Computed values

A neutral Ge vacancy in RuPd2NiGe2 in P-4m2 (24-atom cell) was studied in PBEsol, where its mean density of states in a window of roughly ±0.4 eV centred on E_F equals 0.708 states/eV per atom. Within PET-MAD-S 1.6 (machine-learned potential), In4Ga2P3Sb3 in C2 is found to have a B_0 of 55 GPa. Within r²SCAN, Ga on the Al site (site 1 of 4) in Al4P3Sb in P1 (1 of 16 replaced) is found to have a unit-cell edge length a of 3.986 Å, a b of 6.910 Å, a c-axis lattice parameter of 6.916 Å, an avg. dopant–NN distance (4 neighbors) of 2.433 Å and a relative change in volume per atom of -0.076 %. Within HSE06@PBE, YBiGa2O6 in R3 is found to have a calculated widest band gap in the vicinity of the Fermi level of 4.008 eV and a calculated energy separation between the highest filled and lowest empty states of 4.008 eV. HfZr3Al12 in Amm2 was studied in r²SCAN (remark: doubtful), where its mean density of states in a window of roughly ±0.4 eV centred on E_F equals 0.233 states/eV per atom. Te on the I site (site 2 of 2) in Ru2Br3I3 in Amm2 (doped with 16.7% tellurium) was studied in PBE+D2, where its mean density of states in a window of roughly ±0.4 eV centred on E_F equals 0.676 states/eV per atom. a (11-20)-oriented Al2AsSb surface in R3m (8.5-Å-thick slab) was studied in PBEsol+D3(BJ) (remark: doubtful: it includes the strain energy of another functional's geometry), where its surface energy σ equals 0.9 J/m2. a (111)-oriented NiAg3 surface in Pm-3m (11.3-Å-thick slab) was studied in WC (remark: doubtful: it includes the strain energy of another functional's geometry), where its surface energy σ equals 1.2 J/m2. Measurements on FeB (Pnma) find a work function of 3.6 eV. Within PBE, the (001) surface of FeB in Cmcm (10.3 Å film) is found to have a work function Φ of 5.0 eV. Within PBEsol, a nanosheet of InGaNSb in Cm (2 ML) is found to have a mean density of states in a window of roughly ±0.2 eV centred on E_F of 0.258 states/eV per atom. Within r²SCAN+D4, a (010)-oriented GaAlAsP surface in Cm (17.7-Å-thick slab) is found to have a VBM depth below vacuum of 5.6 eV. Within HSE06, a (11-20)-oriented CdHgTe2 surface in P3m1 (9.2-Å-thick slab) is found to have a calculated energy band gap of 1.9 eV. Zn substituting for Al (6-fold site) in Al2SiO5 in Pnnm (1 in 8) was studied in PBEsol (remark: doubtful), where its total magnetic moment per cell equals 0.499 Bohr magnetons and its largest local magnetic moment (spin contribution) equals 0.094 Bohr magnetons. A neutral Zn vacancy (next to 3 S and 1 Se) in Zn2SSe in R3m (28-atom cell, from the pure elements) was studied in LAK (remark: doubtful: it includes the strain energy of another functional's geometry), where its energy of formation equals 4.3 eV. Cu substituting for Mg (site 2 of 2) in Mg4ZnO5 in C2/m (1 in 20) was studied in r²SCAN, where its total magnetic moment per cell equals 1 Bohr magnetons and its largest local magnetic moment (spin contribution) equals 0.668 Bohr magnetons. a (110)-oriented GeSiO4 surface in I41md (8.6-Å-thick slab) was studied in PBEsol, where its CBM depth below vacuum equals 5.5 eV. Within PET-OMat-S (machine-learned potential), CoNiGeSi in P4mm is found to have an elastic stiffness constant C44 of 95.30 GPa. Within SevenNet-0+D3(BJ) (machine-learned potential), a neutral K vacancy (site 2 of 2) in K4PtGeF12 in P-3m1 (36-atom cell, from the pure elements) is found to have an energy of formation of 5.6 eV. Within rVV10, a nanosheet of H4FeMnO4 in P2/m (1-layer) (remark: not the ground state) is found to have a vertical height h between the lowest and highest atoms of 4.055 Å, a unit-cell edge length a of 3.297 Å and a b of 5.736 Å. Within PET-OMat-S (machine-learned potential), the (100) surface of NiSi in Pmmn (8.9 Å film) is found to have a surface energy σ of 1.6 J/m2. a (110)-oriented Cs2TlFeF6 surface in Fm-3m (13.3-Å-thick slab) was studied in PBE, where its largest local magnetic moment (spin contribution) equals 3.861 Bohr magnetons. Within r²SCAN, a neutral vacancy on the Ga sublattice (site 2 of 4) in In2Ga4AsSb5 in Pm (cell size N_atoms = 24) is found to have an average outward relaxation of the first-neighbor shell around the defect of -0.184 Å and a largest displacement magnitude among host-lattice atoms of 0.308 Å. Within vdW-DF-cx, a (11-20)-oriented molybdenum mononitride surface in P63/mmc (7.1-Å-thick slab) is found to have a mean density of states in a window of roughly ±0.2 eV centred on E_F of 0.604 states/eV per atom. Within LAK, In4AlP5 in R3m is found to have an electron effective mass m* of 0.15 m0.